LAK predicts that Si-III (-0.5% biaxial strain in the (111) plane) has an energy difference ΔE with respect to the unstrained lattice of 0.662 meV atom⁻¹ and a mean in-plane stress σ$_{∥}$ (positive = tensile) of -1.080 GPa.
In experiments on CdGeAs2 (I-42d), the formation enthalpy is -0.168 eV/atom. PET-OMat-S (machine-learned potential) predicts that chalcopyrite CdGeAs2 in I-42d has a ΔE$_{f}$ of -0.1 eV/atom.
WC gives Pt6AuAs in Fm-3m a density of states N(E) averaged over approximately E$_{F}$ ± 0.2 eV of 0.974 states/eV per atom.
vdW-DF-C09 gives AsP in P-3m1 (at 6 GPa) a density of states N(E) averaged over approximately E$_{F}$ ± 0.2 eV of 0.187 states/eV per atom and an average electron speed at the Fermi level of 8.218 10⁵ m/s.
DFT-LDA gives tetragonal VGeO$_{4}$ in No. 82 a density of states N(E) averaged over approximately E$_{F}$ ± 0.2 eV of 0.555 states/eV per atom, a spin polarisation in the vicinity of the Fermi level of 99.72 % and a maximum site-projected spin moment of 0.875 Bohr magnetons.
DFT (r2SCAN) predicts that monoclinic Ta$_{2}$VCo$_{2}$Mo in No. 12 (remark: without LO-TO splitting) has a highest-frequency Γ mode without LO–TO splitting of 342 cm⁻¹.
PET-OMAD-S+D3(BJ) (machine-learned potential) gives orthorhombic BSeCl in No. 38 (+2% uniaxial strain along [010], other dimensions held) (remark: doubtful: it relaxed to a cell whose proportions differ from the given one's by over 8%) a lowest ω$_{opt}$(Γ) (< 0 if imaginary) of 62.98 cm⁻¹.
AM05 predicts that triclinic CuAgGa$_{2}$S$_{2}$Se$_{2}$ in No. 1 (remark: doubtful: it includes the strain energy of another functional's geometry) has a ΔE$_{f}$ of -0.5 eV/atom.